| Crystal | Symmetry | Case | Theory | Remark | Result |
|---|---|---|---|---|---|
| beta-Ga2O3 | C2/m | N on O's site next to a vacancy of Ga, charge -1, spin 1/2, on the Ga site with 4 O at a mean 1.84 Å and the O site with 3 Ga at a mean 1.87 Å, about C1 symmetry, nucleus: Ga with 5 O at 1.89 to 2.05 Å, 3.69 Å from the atom with the most spin | HSE06 | this charge is never the stable one | quadrupole coupling eQVzz/h of ⁶⁹Ga 22.9 MHz; field-gradient asymmetry η 0.80; net spin on the atom (in its Voronoi cell) 0.006 electrons; net s spin on the atom (in its PAW sphere) 0.001 electrons; net p spin on the atom (in its PAW sphere) 0.002 electrons; net d spin on the atom (in its PAW sphere) 0.001 electrons |
| (2×1)-reconstructed Si0.5Ge0.5(100) surface with each dimer atom terminated by one hydrogen atom | - | etch step (*Ge)(*Si)Si(OH)2 + H2O(g) → (*Ge)Si(OH)3 + *SiH (H2O breaking the Si-Si back bond; once the site has reacted with 1 H2O), at the Si that starts bonded to O at 1.64, O at 1.65, Si at 2.36 and Ge at 2.41 Å, whose 2.36 Å bond breaks, 1.22 nm² cell | transition-state theory on HSE06-D3(BJ)//r2SCAN+rVV10 | r2SCAN+rVV10 missed its lab check on barriers; one random arrangement of the alloy | log10 of the rate of crossing the barrier in s⁻¹ (from the gas at 1 Torr, per free site, 25 °C) -13.2; log10 of the rate of crossing the barrier in s⁻¹ (from the gas at 1 Torr, per free site, 250 °C) -6.8; log10 of the rate of crossing the barrier in s⁻¹ (from the gas at 1 Torr, per free site, 600 °C) -3.3; log10 of the rate constant of crossing the barrier in s⁻¹ (from the adsorbed state, 25 °C) -9.7; log10 of the rate constant of crossing the barrier in s⁻¹ (from the adsorbed state, 250 °C) -0.5; log10 of the rate constant of crossing the barrier in s⁻¹ (from the adsorbed state, 600 °C) 4.4 |
| Ru(0001) surface reaction C4(star, ad) → CCC(ad) + C(ad) | - | star-C4: three bare carbon atoms around a fourth | harmonic transition-state theory on rev-vdW-DF2 | this method missed its lab check on barriers | log10 of the forward rate constant in s⁻¹ (200 °C) 6.3; log10 of the forward rate constant in s⁻¹ (300 °C) 7.6; log10 of the forward rate constant in s⁻¹ (400 °C) 8.5; log10 of the backward rate constant in s⁻¹ (300 °C, per site at unit coverages) 1.2 |
| reaction Al(CH3CH(CH2)CH3)(iPr-amd)* → Al(CH3CH(CH2)CH3)* + iPr-amd* on Al/Ni-terminated NiAl(110) | - | iPr-amd: N,N'-diisopropylacetamidinate | RPBE//rev-vdW-DF2 | the saddle has no imaginary mode on a rigid slab; DFT didn't follow the whole path | activation barrier from the adsorbed reactant 0.86 eV |
| SiOCN glass (H atomic fraction 11%, model stoichiometry Si40O40N18C10H14) | - | reaction Si-O + H2 → Si-H + H-O of one molecule with one Si-O bond, local environment of one typical 1.63 Å bond: 2 O, 1 N and 1 C around the attacked Si, 2 Si around the departing O, with a 126° bond angle at the latter | r2SCAN+rVV10 | the glass is a bond-switching model; the attacked bond doesn't fully break | zero-point correction to the transition-state energy (relative to the free gas and the empty glass) 0.13 eV; zero-point correction to the reaction energy (from the free gas and the empty glass) 0.27 eV |
| a-Ta2O5 (4.7 OH/nm²) | - | reaction O-[C5H13O2Si]* + Hf(NMe2)4 → O-Hf(NMe2)3* + [C5H13O2Si]NMe2 (Hf(NMe2)4 = tetrakis(dimethylamido)hafnium) at a full inhibitor layer of trimethoxy(propyl)silane (bound by Si(nPr)(OMe)3 + H* → SiC5H13O2* + CH4O; 1.6 per nm²), less one molecule per cell,, 1.27 nm² supercell, gas pressure 10 Pa | transition-state theory on r2SCAN+rVV10 | not checked against measurements; from a constrained structure, not a true saddle; one patch of a glass that a learned potential made; other bonds change too; the slab has a lower form; with estimated vibrations | log10 of the net rate per site in s⁻¹, ignoring competing reactions (150 °C) -14.3; log10 of the net rate per site in s⁻¹, ignoring competing reactions (250 °C) -12.8; log10 of the net rate per site in s⁻¹, ignoring competing reactions (350 °C) -11.9 |
| gas-phase reaction Ta(CH3O)5 → TaH(CH3O)4 + HCHO | - | - | RPBE//PBE0-D3(BJ) | not checked against measurements | reaction enthalpy at 298 K 168.1 kJ/mol |
| Te-substitutional Ni in freestanding ML 2H-MoTe2 | - | - | rev-vdW-DF2 | such values missed their lab check | transition level above valence band (-1/-2) 1.72 eV; transition level below conduction band (-1/-2) -0.61 eV; transition level relative to the vacuum level (-1/-2) -3.36 eV |
| gaseous RuEt | - | name: ethylruthenium | ωB97M-V//ωB97X-D3(BJ) | not checked against measurements; a species has a lower, rearranged form | vertical ionization energy 7.31 eV; adiabatic ionization energy (the cation is rearranged) 6.53 eV |
| a-SiO2 (4.1 OH/nm²) | - | reaction O-H* + AlMe3 → O-AlMe2* + CH4 (AlMe3 = trimethylaluminium) at a full inhibitor layer of (dimethylamino)trimethylsilane (bound by SiMe3(NMe2) + H* → SiC3H9* + C2H7N; 2.8 per nm²), less one molecule per cell,, surface cell area 1.45 nm² | rev-vdW-DF2//r2SCAN+rVV10 | not checked against measurements; one patch of a glass that a learned potential made; the slab has a lower form | transition-state energy (relative to the separated reactants) -0.11 eV; activation barrier (from the adsorbed state) 0.67 eV; shift of the transition-state energy by the inhibitor (inhibited less uninhibited surface, each at its best site) 0.68 eV; reaction energy (from the separated reactants to the adsorbed products) -2.40 eV; reaction energy (from the separated reactants to the separated products) -2.21 eV |
| gas-phase reaction PtF4 → PtF3 + F | - | - | r2SCAN-D4//PBE0-D3(BJ) | not checked against measurements; spin-orbit coupling is treated only roughly | bond dissociation enthalpy at 298 K 337.5 kJ/mol |
| self-trapped holes (a peroxide at charge +2) in amorphous In2O3 | - | on atoms within a few Å of an O site at the top of the valence band, originally bonded to In at 2.06 Å, In at 2.10 Å, In at 2.12 Å, Fermi level at the conduction band minimum, against the perfect film | HISS | a learned potential made the glass; not checked against measurements, and a related check on crystals missed; one site in one model; includes a lasting rearrangement of the glass | formation energy (charge +2) 3.00 eV |